Lu2O2Cl5 (Cmmm); HSE; mean density of states in a window of roughly ±0.2 eV centred on E_F: 1.065 states/eV per atom
Na3Ba3As2Bi (P-62m), at 4.5 GPa; DD-r2SCANH; calculated E_g: 1.5 eV
SrZnBiF (P4/nmm), +0.5% biaxial strain in the (001) plane; r2SCAN+SOC; calculated E_g: 0.0 eV
ZnPb4S2Se3 (I-4m2); HSE; calculated smallest direct gap: 1.153 eV
CuFe2Si (Fm-3m); MACE-MPA-0 (machine-learned potential); formation energy: -0.1 eV/atom
LaFe2Ge (P63/mmc); DFT-LDA; net spin moment: 0.6 μB/atom
InAl3N3Sb (Cm); HSE; mean density of states in a window of roughly ±0.2 eV centred on E_F: 0.105 states/eV per atom
CuNiO2 (I4_122), +1% biaxial strain in the (100) plane; PBEsol+DMFT; long-time d-shell moment in the paramagnet (maximum over sites): 1.802 Bohr magnetons; largest unscreened (instantaneous) d-shell local moment: 1.857 Bohr magnetons